DFT results

amorphous Ga2O3, Ga atom (bonded to 5 O; to 4 O without the defect; 2.42 Å from the defect) at interstitial H (charge -1; as a hydroxyl; nearest metals Ga at 2.4 Å, Ga at 2.4 Å, Ga at 2.5 Å, Ga at 2.8 Å and Ga at 3.2 Å) / HSE06 on r2SCAN geometries (remark: such values missed their lab check; a learned potential made the glass; metals trap two of the electrons, and in HSE06 such forms are almost never as stable as charge +1; includes a lasting rearrangement of the glass) / quadrupole coupling C_Q of ⁷¹Ga: 23.0 MHz
low-density amorphous structure of InGaZnO₄ at 5.53 grams per cubic centimetre, Ga atom (bonded to 4 O at 1.81 to 1.87 Å), melt-quench model no. 3, without defects / LAK on r2SCAN geometries (remark: such values missed their lab check; a learned potential made the glass) / quadrupole coupling C_Q of ⁷¹Ga: 17.3 MHz
amorphous In-Ga-Zn-O (In:Ga:Zn = 1:3:6), Ga atom (bonded to 4 O; 2.82 Å from the defect) at interstitial H (charge -1; as a hydroxyl; nearest metals Zn at 2.5 Å, Zn at 2.6 Å, Zn at 2.7 Å, Ga at 2.8 Å and Ga at 2.8 Å) / HSE06 on r2SCAN geometries (remark: such values missed their lab check; a learned potential made the glass; metals trap two of the electrons, and in HSE06 such forms are almost never as stable as charge +1) / quadrupole coupling C_Q of ⁷¹Ga: 16.1 MHz
amorphous In-Ga-Zn oxide (In:Ga:Zn = 1:3:2), Ga atom (bonded to 5 O; 3.94 Å from the defect) at an O vacancy holding one H (charge -1; as H on metal; the missing O was bonded to 2 In, 1 Ga and 1 Zn; nearest metals Ga at 1.8 Å, In at 1.9 Å, Zn at 2.6 Å, In at 3.0 Å and Ga at 3.6 Å) / DFT-r2SCAN (remark: such values missed their lab check; a learned potential made the glass; it may ionize in a larger cell; metals trap two of the electrons, and in HSE06 such forms are almost never as stable as charge +1) / quadrupole coupling C_Q of ⁷¹Ga: 10.1 MHz / field-gradient asymmetry η: 0.78